Sn3Se4 in Cmmm by r2SCAN+rVV10 => density 5.81 g/cm³, energy above competing phases 60 meV/atom, cohesive energy 3.41 eV/atom, states at Fermi level 0.37 per eV per atom
Zr₂TiN in #71 by r2SCAN meta-GGA => density 5.99 g/cm³, energy above competing phases 31 meV/atom, cohesive energy 6.25 eV/atom, states at Fermi level 0.60 per eV per atom